Simulation summary

Task: estimate the r2SCAN result for the Cl_{O}–H_{i} center in alpha-Al2O3 (q = +2) (remark: such values missed their lab check, which had only other elements).
Answer: Al 2p binding energy shift relative to defect-free bulk in the initial-state approximation (single atom 1.6 Å from the defect centre) 1.20 eV, Al 2p binding energy shift relative to defect-free bulk in the initial-state approximation (single atom 2.6 Å from the defect centre) 0.97 eV, Al 2p binding energy shift relative to defect-free bulk in the initial-state approximation (single atom 2.7 Å from the defect centre) 0.68 eV, Al 2p binding energy shift relative to defect-free bulk in the initial-state approximation (single atom 3.0 Å from the defect centre) 0.74 eV, Al 2p binding energy shift relative to defect-free bulk in the initial-state approximation (single atom 3.5 Å from the defect centre) 0.63 eV and Al 2p binding energy shift relative to defect-free bulk in the initial-state approximation (single atom 3.6 Å from the defect centre) 0.51 eV